First-principles data

At the CCSD(T)//ωB97X-D3(BJ) level, the polar dissociation of an isolated InH2Cl molecule to InHCl⁺ and H⁻ by electron impact (remark: not checked against measurements) shows a thermochemical threshold at 0 K of 9.60 eV.
According to r2SCAN-D4//ωB97X-D3(BJ), the gas-phase ion-pair formation e⁻ + nBuOH → nPr⁺ (rearranged) + CH2OH⁻ + e⁻ (parent molecule: 1-butanol) (remark: not checked against measurements) has a thermochemical threshold at 0 K of 10.92 eV.